{"compound": "α-Al₂O₃(0001) (hydroxylated, bridging OH: 15.3 nm⁻²)", "system": "band of the antisymmetric C-H stretch of CH3 bonded to C (4 modes per cell) at the reacting site after the step O-H* + Hf(MeCp)2Me(OMe) → O-Hf(MeCp)2(OMe)* + CH4, 1.4 nm² supercell", "method": "r²SCAN+rVV10", "remark": "such values missed their lab check in r2SCAN+rVV10; the product may have lower forms", "ω_harm (lowest mode of the band) [1/cm]": 3045, "maximum harmonic wavenumber among the band's modes [1/cm]": 3089, "ν̃_harm (E ⊥ surface) [1/cm]": 3070, "IR frequency in the harmonic approximation, with the E-field along the surface [1/cm]": 3056}
{"compound": "gas-phase dissociation i-C3F7CN → CF3CF(CF2)CN + F", "system": "parent molecule: heptafluoroisobutyronitrile", "method": "r²SCAN-D4//ωB97X-D3(BJ)", "remark": "not checked against measurements", "bond dissociation energy (BDE) at 0 K [eV]": 5.13}
{"compound": "bare Si(100), with buckled dimers (p(2×2))", "system": "N atom (bonded to 2 H and C, and to Si of the surface) of intact adsorbed MeNH2, coverage 0.85 per nm²", "method": "r²SCAN ΔSCF on r²SCAN+rVV10 geometries", "remark": "not checked against measurements", "core-level N 1s binding-energy shift (relative to N bonded to 2 H and C in gaseous MeNH2) [eV]": 1.51, "initial-state part of the N 1s shift (relative to N bonded to 2 H and C in gaseous MeNH2) [eV]": 4.23, "final-state (screening) part of the N 1s shift (relative to N bonded to 2 H and C in gaseous MeNH2) [eV]": -2.72}
{"compound": "molybdenum", "system": "carbon diffusing interstitially, path: the lowest for long-range travel", "method": "RPBE", "diffusion barrier [eV]": 1.25}
{"compound": "amorphous SiO2 with 4.1 OH per nm²", "system": "gain peak (mostly the C-H stretch of CH3 bonded to N) in the infrared difference spectrum (after less before, reacting groups only, field normal to the surface, 20 cm-1 line width) of the step O-H* + SiMe2(NMe2)2 → O-SiMe(NMe2)2* + CH4, 1.5 nm² cell", "method": "r²SCAN+rVV10", "remark": "not checked against measurements; one small patch, and a learned potential made the glass; the product may have lower forms", "IR intensity gain per cell, expressed as a single line of equal peak height [km/mol]": 24}
{"compound": "HF₂⁻-mediated cleavage of the Si–O bond of SiF₂-O in cyclic SiF₂O(SiH₂O)₂, a molecular model of strained SiO₂, in water", "system": "explicit solvation by 3 further H2O, 1 mol dm⁻³ etchant, by an associative mechanism", "method": "r²SCAN-D4/SMD//B3LYP-D4", "remark": "this method missed its lab check", "activation free energy at 25 °C (largest rise from the reactants or any earlier minimum) [kJ mol⁻¹]": 16.9, "base-10 logarithm of the per-bond Eyring rate in s⁻¹ at 25 °C and an etchant concentration of 1 mol L⁻¹": 9.8}
{"compound": "bare ruthenium(0001)", "system": "reaction Ru(EtCp)2 → C14H17Ru* + H* (by C-H scission; Ru(EtCp)2 = bis(ethylcyclopentadienyl)ruthenium) at a full inhibitor layer of benzaldehyde (bound by benzaldehyde → C7H5O* + ½ H2; 2.5 per nm²), in-plane cell area 1.57 nm², pressure of the gas 10 Pa", "method": "transition-state theory on optB88-vdW//r²SCAN+rVV10", "remark": "not checked against measurements; assumes that the H is carried off; the inhibitors move aside, over an unknown barrier; with estimated vibrations", "log10(r_net / s⁻¹) per site at 150 °C, competing reactions neglected": -10.9, "log10(r_net / s⁻¹) per site at 250 °C, competing reactions neglected": -9.1, "log10(r_net / s⁻¹) per site at 350 °C, competing reactions neglected": -7.9}
{"compound": "Si-N bond breaking by acid hydrolysis (H₃O⁺, aqueous) in the Si(NH₂)₃-N(CH₃)₂ cluster model of SiCN", "system": "extra explicit waters: 3, etchant: 1 M, mechanism: associative, path: alternative to the lowest found", "method": "LC-ωPBE-D3(BJ)/SMD//B3LYP-D4", "remark": "this method missed its lab check; ωB97M-V's Si-N barriers are far below those from measured etch rates", "activation free energy at 25 °C (largest rise from the reactants or any earlier minimum) [kJ mol⁻¹]": 39.3}
{"compound": "superlattice built from repeated rutile TiO₂/GeO₂ (101) bilayers", "system": "period of 1 + 1 cation planes, relaxed to zero stress", "method": "HSE06 on r²SCAN+rVV10 geometries", "remark": "not checked against measurements", "ΔE relative to 0.5 TiO₂ (rutile) + 0.5 GeO₂ (rutile) [meV per formula unit]": 117.2}
{"compound": "aqueous-phase Ge–H bond breaking by the OH⁻ ion in Ge(GeH₃)(OH)₂-H (a molecular model of germanium)", "system": "explicit solvation by 3 further H2O, 1 mol dm⁻³ etchant, by an associative mechanism", "method": "LC-ωPBE-D3(BJ)/SMD//B3LYP-D4", "remark": "this method missed its lab check", "ΔGPC relative to isolated reactants (T = 25 °C) [kJ mol⁻¹]": 0.1}
{"compound": "hydroxylated rutile SnO2(110), with 4.7 terminal OH and 4.7 bridging OH per nm²", "system": "surface O atom (bonded to 3 Sn; 1.8 Å below the surface's top heavy atom; one of 6 alike)", "method": "HSE06 ΔSCF on r²SCAN+rVV10 geometries", "remark": "its lab check passed, but had no case like this", "O 1s XPS binding energy on the vacuum scale with single-line experimental calibration [eV]": 536.35, "oxygen 1s core-electron binding energy shift (ΔCEBE) from the same level in the substrate [eV]": 0.32}
{"compound": "gas-phase reaction Zn(CH2Ph)Cl → ZnCl + CH2Ph", "method": "r²SCAN-D4//PBE0-D3(BJ)", "remark": "the same calculation in ωB97M-V missed its lab check", "bond dissociation energy at 298 K (as an enthalpy) [kJ mol⁻¹]": 233.0}
{"compound": "Ti_3 cluster adsorbed on Al(111)", "system": "most stable cluster geometry obtained, surface reaction not included", "method": "RPBE", "remark": "the same calculation in r2SCAN+rVV10 missed its lab check; its magnetic state differs between methods", "energy gain per atom on clustering of isolated adatoms (positive if clustering is favourable) [eV]": 0.90, "excess energy per atom relative to the bulk metal [eV]": 0.95, "cohesive energy per atom of the adsorbed cluster, including its bonding to the surface, vs. free atoms (positive = bound) [eV]": 3.87}
{"compound": "protolytic elimination of HCl from TaCl₅ + CH₃OH to form Ta(CH₃O)Cl₄ in the gas phase", "method": "ωB97M-V//ωB97X-D3(BJ)", "remark": "this method missed its lab check on transition metals' reaction enthalpies", "molar reaction enthalpy ΔrH at T = 298 K [kJ mol⁻¹]": -38.7, "ΔG_rxn (100 °C, 1 bar) [kJ mol⁻¹]": -37.0, "ΔG_rxn (200 °C, 1 bar) [kJ mol⁻¹]": -36.2, "ΔG_rxn (300 °C, 1 bar) [kJ mol⁻¹]": -35.3, "ΔG_rxn (400 °C, 1 bar) [kJ mol⁻¹]": -34.5}
{"compound": "In-Ga-O in the amorphous phase (In:Ga at. ratio 1:1)", "system": "O atom (bonded to 2 In and 1 Ga at 1.93 to 2.13 Å), defect-free, melt-quenched sample 3", "method": "r²SCAN with semicore states", "remark": "such values missed their lab check; a learned potential made the glass", "¹⁷O NMR quadrupolar coupling parameter C_Q [MHz]": 5.62}
{"compound": "gallium(III) arsenide", "system": "arsenic vacancy, charge +1, atom: Ga with 3 As at 2.40 Å, 2.9 Å from the defect", "method": "r²SCAN ΔSCF", "remark": "such values missed their lab check, which had only other elements; one k-point can split like atoms by about 0.3 eV", "Ga 2p core-level binding energy shift from the defect-free crystal [eV]": 0.70, "initial-state component of the gallium 2p XPS chemical shift, referenced to the defect-free host [eV]": 0.79, "ΔEB(Ga 2p) due to final-state effects (vs. the pristine host) [eV]": -0.09}
{"compound": "gas-phase dissociation Si(OMe)4 → Si(OMe)3 + OCH3", "method": "PBE0-D3(BJ)//ωB97X-D3(BJ)", "remark": "not checked against measurements", "bond dissociation energy (BDE) at 0 K [eV]": 5.01}
{"compound": "SiI(ads) + H(ads) → HI(ads) + Si(ads) on Co/Si-terminated CoSi(100)", "method": "harmonic transition-state theory on r²SCAN+rVV10//rev-vdW-DF2", "remark": "the same calculation in rev-vdW-DF2 missed its lab check on barriers; the saddle is mainly another motion than the bond's breaking; the slab's lower magnetic state isn't used", "log10 of the forward rate constant in s⁻¹ at 200 °C, per site at unit coverages": 0.4, "log10 of the forward rate constant in s⁻¹ at 300 °C, per site at unit coverages": 2.9, "log10 of the forward rate constant in s⁻¹ at 400 °C, per site at unit coverages": 4.5, "common logarithm of the rate constant of the back reaction in s⁻¹ per site, at 300 °C and unit coverages": 13.1}
{"compound": "the reaction Mo(NH3)(PF3)* → Mo(PF3)* + NH3* on Mo/N-terminated β-Mo2N(001)", "method": "harmonic transition-state theory on rev-vdW-DF2", "remark": "this method missed its lab check on barriers", "log10(kf/s⁻¹) at 200 °C": 8.4, "log10(kf/s⁻¹) at 300 °C": 9.1, "log10(kf/s⁻¹) at 400 °C": 9.6}
{"compound": "gaseous TiCl2(NEt2)⁻", "system": "triplet, anion of: dichloro(diethylamido)titanium", "method": "ωB97M-V//ωB97X-D3(BJ)", "remark": "the singlet is spin-contaminated, so the true gap may differ much", "electronic energy of the singlet state with respect to the triplet state [eV]": 0.23}
{"compound": "gas-phase reaction ScCp2Br → ScCp2 + Br", "method": "a collision-limit estimate on ωB97M-V//PBE0-D3(BJ)", "remark": "not checked against measurements; unsure, as CCSD(T) disagrees", "common logarithm of an upper bound on the high-pressure-limit rate constant in s⁻¹ at 200 °C": -28.3, "common logarithm of an upper bound on the high-pressure-limit rate constant in s⁻¹ at 300 °C": -20.5, "common logarithm of an upper bound on the high-pressure-limit rate constant in s⁻¹ at 400 °C": -14.9}
{"compound": "InGaZnO₄ in a low-density amorphous state at 5.24 g/cm³", "system": "Zn atom (bonded to 3 O and 1 H; to 4 O without the defect; 1.73 Å from the defect) at an O vacancy holding one H (charge +1; as H on metal; the missing O was bonded to 1 In, 1 Ga and 1 Zn; nearest metals Ga at 1.6 Å, Zn at 2.1 Å, In at 2.5 Å, Zn at 3.0 Å and In at 3.6 Å)", "method": "LAK on r²SCAN geometries", "remark": "such values missed their lab check; a learned potential made the glass", "⁶⁷Zn quadrupolar coupling constant C_Q [MHz]": 32.5}
{"compound": "V_O near the Al₂O₃/Ge(001) interface", "system": "3.4 Å into the amorphous Al2O3 from interface 2, the lower (001) face of Ge against Al2O3, at a site bonded to 3 Al, Fermi level at the VBM of Ge, against O2 molecules", "method": "HISS", "remark": "one site in one model; a nearby site is lower; a lower state of another sort isn't counted; includes a wider rearrangement of the stack; not checked against measurements", "defect formation energy E_f for q = 0 [eV]": 6.80}
{"compound": "In-Zn-O in the amorphous phase (In:Zn at. ratio 2:1)", "system": "Zn atom (bonded to 4 O; 3.20 Å from the defect) at interstitial H (charge +1; as a hydroxyl; nearest metals Zn at 2.4 Å, In at 2.7 Å, In at 2.7 Å, Zn at 2.8 Å and In at 2.9 Å)", "method": "DFT (r2SCAN)", "remark": "not checked against measurements; a learned potential made the glass; includes a lasting rearrangement of the glass; without the cell's charged background, about 0.2 eV higher per unit of positive charge; with the core hole its sign may differ", "Zn 1s XPS binding energy shift (initial-state approximation) referenced to the mean of all Zn sites in the defect-free film [eV]": 0.06, "Zn 1s BE shift (initial state only, same atom, defective minus pristine) [eV]": -0.03}
{"compound": "Zr3Al", "space_group": "Pm-3m", "system": "Zr vacancy", "method": "r²SCAN + dilute-defect thermodynamics", "remark": "this method missed its lab check on diffusion in compounds", "effective formation energy at 300 °C in the stoichiometric crystal [eV]": 2.15, "apparent defect formation energy at 300 °C, 0.2 at.% excess Al [eV]": 1.94, "apparent defect formation energy at 300 °C, 0.2 at.% excess Zr [eV]": 2.37}
{"compound": "single gas-phase pair of neutral Sn and Tl atoms", "system": "lowest electronic state obtained, classical binary collision, repulsive part of the potential only, energy in the centre-of-mass frame", "method": "scalar-relativistic LDA", "remark": "not checked against measurements", "momentum transfer cross-section σmt at a collision energy of 100 eV [Å²]": 5.81, "momentum transfer cross-section σmt at a collision energy of 300 eV [Å²]": 3.88, "momentum transfer cross-section σmt at a collision energy of 1000 eV [Å²]": 2.25, "momentum transfer cross-section σmt at a collision energy of 3000 eV [Å²]": 1.26}
{"compound": "the gas-phase dissociative ionization e⁻ + SbOF → SbF⁺ + O + 2 e⁻", "method": "CCSD(T)//ωB97X-D3(BJ)", "remark": "not checked against measurements", "thermodynamic threshold (T = 0 K) [eV]": 13.38}
{"compound": "Pca2_1 ZrO₂ (111) slab in vacuum (8 cation layers)", "system": "polar axis along c, 4 H₂O adsorbed on each surface per 46 Å² cell", "method": "r²SCAN+rVV10", "remark": "not checked against measurements", "cation layer 7–8 spacing (numbering from the +P face) [angstrom]": 2.970}
{"compound": "amorphous InGaZnO_x (In/Ga/Zn molar ratio 2/2/1)", "system": "O atom (bonded to 2 Ga and 1 Zn at 1.83 to 1.94 Å), defect-free, melt-quenched sample 6", "method": "r²SCAN with semicore states", "remark": "such values missed their lab check; a learned potential made the glass", "¹⁷O NMR quadrupolar coupling parameter C_Q [MHz]": 5.65}
{"compound": "amorphous hydrogenated silicon carbonitride (a-SiCN:H) containing 39 at.% hydrogen (Si₃₆N₂₂C₂₈H₅₄ model)", "system": "reaction Si-C + H2O → Si-OH + H-C of one molecule with one Si-C bond, at one 1.89 Å bond picked for a low product, with the attacked Si bonded to 1 H, 1 N and 2 C, and the leaving C to 1 H and 3 Si at angles of 90°, 110° and 146° to the bond, with the molecule beside it, before it reacts", "method": "r²SCAN+rVV10", "remark": "the glass is a bond-switching model", "Si–C distance (attacked atom to leaving atom) [angstrom]": 1.89, "distance of the molecule's oxygen atom from the attacked silicon atom [angstrom]": 5.53, "d(O_molecule–H_transferred) [angstrom]": 0.97, "interatomic distance between the departing C and the migrating H [angstrom]": 5.48}
{"compound": "gas-phase reaction Pt(MeCp)(CH3)3 → Pt(CH3)2 + cyclo[C(CH3)CHCH(CH3)CHCH]", "method": "transition-state theory on ωB97M-V//PBE0-D3(BJ) with Lindemann falloff", "remark": "this method missed its lab check on main-group rates", "common logarithm of the gas-phase rate coefficient in s⁻¹ at 300 °C, N₂ pressure 100 Pa": -5.0}
{"compound": "gas-phase electron-impact dissociative ionization SrH₂ + e⁻ → H⁺ + SrH + 2e⁻", "method": "PBE0-D3(BJ)//ωB97X-D3(BJ)", "remark": "not checked against measurements", "thermodynamic threshold (T = 0 K) [eV]": 15.90}